Computed values

Cu2O(100) with 5.6 bridging OH per nm² (a model of copper's native oxide), reaction O-H* + Ru(tmm)(CO)3 → O-Ru(CO)3(tmm·H)* (Ru(tmm)(CO)3 = tricarbonyl(trimethylenemethane)ruthenium) at a full inhibitor layer of acetylacetone (enol) (bound by Hacac + OH* → C5H7O2* + H2O; 2.8 per nm²), 1.43 nm² cell, gas at 10 Pa by transition-state theory on rev-vdW-DF2//r2SCAN+rVV10 (remark: not checked against measurements; a higher saddle may lie on the way; from a constrained structure, not a true saddle; the product can fall back, so it assumes a further step that takes 1 s; the true top may be higher; with estimated vibrations) => common logarithm of the net per-site reaction rate in s⁻¹ at 150 °C, competition from other reactions ignored -39.8, common logarithm of the net per-site reaction rate in s⁻¹ at 250 °C, competition from other reactions ignored -34.8, common logarithm of the net per-site reaction rate in s⁻¹ at 350 °C, competition from other reactions ignored -31.5
clean Cu(111), reaction [CHO2]* + Hf(NMe2)4 → NMe2* + [CHO2]Hf(NMe2)3* (Hf(NMe2)4 = tetrakis(dimethylamido)hafnium) at a full inhibitor layer of HCOOH (bound by HCOOH → CHO2* + ½ H2; 6.7 per nm²), 1.48 nm² supercell, gas pressure 10 Pa by transition-state theory on optB88-vdW//r2SCAN+rVV10 (remark: not checked against measurements; a by-product's leaving isn't counted; from a constrained structure, not a true saddle; other bonds change too; the product can fall back, so it assumes a further step that takes 1 s; with estimated vibrations) => common logarithm of the net per-site reaction rate in s⁻¹ at 150 °C, competition from other reactions ignored -5.8, common logarithm of the net per-site reaction rate in s⁻¹ at 250 °C, competition from other reactions ignored -5.7, common logarithm of the net per-site reaction rate in s⁻¹ at 350 °C, competition from other reactions ignored -5.7
a-Al2O3 with a surface OH coverage of 7.2 per nm², reaction O-H* + MoO2Cl2 → O-MoO2Cl* + HCl at a full inhibitor layer of phenol (bound by phenol + OH* → C6H5O* + H2O; 3.6 per nm²), 1.11 nm² supercell, gas pressure 10 Pa by transition-state theory on r2SCAN+rVV10 (remark: not checked against measurements; an unconfirmed saddle; one patch of a glass that a learned potential made; the separated products may be too high; the slab has a lower form; with estimated vibrations) => common logarithm of the net per-site reaction rate in s⁻¹ at 250 °C, competition from other reactions ignored -4.0, common logarithm of the net per-site reaction rate in s⁻¹ at 400 °C, competition from other reactions ignored -3.4, common logarithm of the net per-site reaction rate in s⁻¹ at 550 °C, competition from other reactions ignored -2.9
clean (100) surface of TiN, reaction MoCl5 → MoCl4* + Cl* at a full inhibitor layer of 1,2,4-triazole (bound by triazole → C2H2N3* + ½ H2; 5.6 per nm²), 1.78 nm² supercell, gas pressure 10 Pa by transition-state theory on r2SCAN+rVV10 (remark: not checked against measurements; its electronic state is in doubt; the product can fall back, so it assumes a further step that takes 1 s; with estimated vibrations) => common logarithm of the net per-site reaction rate in s⁻¹ at 250 °C, competition from other reactions ignored -6.6, common logarithm of the net per-site reaction rate in s⁻¹ at 400 °C, competition from other reactions ignored -5.8, common logarithm of the net per-site reaction rate in s⁻¹ at 550 °C, competition from other reactions ignored -7.0
a-HfO2 with a surface OH coverage of 6.7 per nm², reaction O-H* + Hf(NMe2)4 → O-Hf(NMe2)3* + HNMe2 (Hf(NMe2)4 = tetrakis(dimethylamido)hafnium) at a full inhibitor layer of methanesulfonic acid (bound by MeSO3H + OH* → CH3SO3* + H2O; 4.2 per nm²), 1.19 nm² supercell, gas pressure 10 Pa by transition-state theory on ωB97M-V//r2SCAN+rVV10 (remark: not checked against measurements; a surface atom is drawn up, over an unknown barrier; from a constrained structure, not a true saddle; one patch of a glass that a learned potential made; other bonds change too; the top may be a constrained point on the way into the layer; with estimated vibrations) => common logarithm of the net per-site reaction rate in s⁻¹ at 150 °C, competition from other reactions ignored -14.6, common logarithm of the net per-site reaction rate in s⁻¹ at 250 °C, competition from other reactions ignored -13.3, common logarithm of the net per-site reaction rate in s⁻¹ at 350 °C, competition from other reactions ignored -12.4
clean Co(0001), reaction [C5H14NSi]* + Ru(EtCp)2 → EtCp* + [C5H14NSi]Ru(EtCp)* (Ru(EtCp)2 = bis(ethylcyclopentadienyl)ruthenium) at a full inhibitor layer of (dimethylamino)trimethylsilane (bound by SiMe3(NMe2) → SiC5H14N* + ½ H2; 2.0 per nm²), 1.47 nm² supercell, gas pressure 10 Pa by transition-state theory on rev-vdW-DF2//r2SCAN+rVV10 (remark: not checked against measurements; a structure isn't fully relaxed; from a constrained structure, not a true saddle; the final products' energy is unknown; with estimated vibrations) => common logarithm of the net per-site reaction rate in s⁻¹ at 150 °C, competition from other reactions ignored -26.4, common logarithm of the net per-site reaction rate in s⁻¹ at 250 °C, competition from other reactions ignored -21.6, common logarithm of the net per-site reaction rate in s⁻¹ at 350 °C, competition from other reactions ignored -18.3
a-SiO2 with a surface OH coverage of 4.1 per nm², reaction O-[C3H9Si]* + ZrCl4 → O-ZrCl3* + [C3H9Si]Cl at a full inhibitor layer of (dimethylamino)trimethylsilane (bound by SiMe3(NMe2) + H* → SiC3H9* + C2H7N; 2.8 per nm²), 1.45 nm² supercell, gas pressure 10 Pa by transition-state theory on optB88-vdW//r2SCAN+rVV10 (remark: not checked against measurements; one patch of a glass that a learned potential made; the slab has a lower form; with estimated vibrations) => common logarithm of the net per-site reaction rate in s⁻¹ at 150 °C, competition from other reactions ignored -13.3, common logarithm of the net per-site reaction rate in s⁻¹ at 250 °C, competition from other reactions ignored -11.0, common logarithm of the net per-site reaction rate in s⁻¹ at 350 °C, competition from other reactions ignored -9.4
amorphous Ta2O5 with 4.7 OH per nm², reaction O-H* + HfCl4 → O-HfCl3* + HCl at a full inhibitor layer of trimethoxy(propyl)silane (bound by Si(nPr)(OMe)3 + H* → SiC5H13O2* + CH4O; 1.6 per nm²), less one molecule per cell,, 1.27 nm² cell, gas at 10 Pa by transition-state theory on HSE06-D3(BJ)//r2SCAN+rVV10 (remark: not checked against measurements; one patch of a glass that a learned potential made; the slab has a lower form; with estimated vibrations) => common logarithm of the net per-site reaction rate in s⁻¹ at 150 °C, competition from other reactions ignored 4.1, common logarithm of the net per-site reaction rate in s⁻¹ at 250 °C, competition from other reactions ignored 4.1, common logarithm of the net per-site reaction rate in s⁻¹ at 350 °C, competition from other reactions ignored 4.1
clean Ru(0001), reaction Ru(tmm)(CO)3 → Ru(tmm)(CO)2* + CO* (Ru(tmm)(CO)3 = tricarbonyl(trimethylenemethane)ruthenium) at a full inhibitor layer of ethanethiol (bound by EtSH → C2H5S* + ½ H2; 6.3 per nm²), 1.57 nm² supercell, gas pressure 10 Pa by transition-state theory on optB88-vdW//r2SCAN+rVV10 (remark: not checked against measurements; a higher saddle may lie on the way; a spectator ligand has slipped on or left its metal; an unconfirmed saddle; the inhibitors move aside, over an unknown barrier; the product can fall back, so it assumes a further step that takes 1 s; with estimated vibrations) => common logarithm of the net per-site reaction rate in s⁻¹ at 150 °C, competition from other reactions ignored -41.8, common logarithm of the net per-site reaction rate in s⁻¹ at 250 °C, competition from other reactions ignored -36.6, common logarithm of the net per-site reaction rate in s⁻¹ at 350 °C, competition from other reactions ignored -33.0
a-Si2N2O surface with 1.7 NH2 nm⁻², 3.4 OH nm⁻² and 3.4 NH nm⁻², reaction O-H* + Ru(tmm)(CO)3 → O-Ru(CO)3(tmm·H)* (Ru(tmm)(CO)3 = tricarbonyl(trimethylenemethane)ruthenium) at a full inhibitor layer of (dimethylamino)trimethylsilane (bound by SiMe3(NMe2) + H* → SiC3H9* + C2H7N; 2.5 per nm²), 1.18 nm² supercell, gas pressure 10 Pa by transition-state theory on optB88-vdW//r2SCAN+rVV10 (remark: not checked against measurements; from a constrained structure, not a true saddle; its edge-sharing tetrahedra may be unusually reactive; one patch of a glass that a learned potential made; the final products' energy is unknown; the slab has a lower form; with estimated vibrations) => common logarithm of the net per-site reaction rate in s⁻¹ at 150 °C, competition from other reactions ignored -40.0, common logarithm of the net per-site reaction rate in s⁻¹ at 250 °C, competition from other reactions ignored -32.5, common logarithm of the net per-site reaction rate in s⁻¹ at 350 °C, competition from other reactions ignored -27.4
bare Si(100), with buckled dimers (p(2×2)), reaction SiHCl3 → SiHCl2* + Cl*, 1.18 nm² cell, gas at 10 Pa by transition-state theory on rev-vdW-DF2//r2SCAN+rVV10 (remark: this method missed its lab check on sticking probabilities; a lower path may exist) => common logarithm of the net per-site reaction rate in s⁻¹ at 150 °C, competition from other reactions ignored 1.9, common logarithm of the net per-site reaction rate in s⁻¹ at 250 °C, competition from other reactions ignored 1.6, common logarithm of the net per-site reaction rate in s⁻¹ at 350 °C, competition from other reactions ignored 1.3, common logarithm of the net per-site reaction rate in s⁻¹ at 450 °C, competition from other reactions ignored 1.2
a-TiO2 with a surface OH coverage of 4.1 per nm², reaction O-H* + Ru(tmm)(CO)3 → O-Ru(CO)3(tmm·H)* (Ru(tmm)(CO)3 = tricarbonyl(trimethylenemethane)ruthenium) at a full inhibitor layer of acetylacetone (enol) (bound by Hacac + OH* → C5H7O2* + H2O; 2.0 per nm²), less one molecule per cell,, 1.46 nm² supercell, gas pressure 10 Pa by transition-state theory on rev-vdW-DF2//r2SCAN+rVV10 (remark: not checked against measurements; one patch of a glass that a learned potential made; the product can fall back, so it assumes a further step that takes 1 s; with estimated vibrations) => common logarithm of the net per-site reaction rate in s⁻¹ at 150 °C, competition from other reactions ignored -11.5, common logarithm of the net per-site reaction rate in s⁻¹ at 250 °C, competition from other reactions ignored -12.0, common logarithm of the net per-site reaction rate in s⁻¹ at 350 °C, competition from other reactions ignored -12.3